In-Ga-Zn-O in the amorphous phase, cation composition In:Ga:Zn = 2:2:1 was studied in DFT-r2SCAN (remark: a learned potential made the glass), where its fraction of Ga atoms with coordination number 4 equals 70 %, its fraction of Ga atoms with coordination number 5 equals 28 % and its fraction of Ga atoms with coordination number 6 equals 2 %.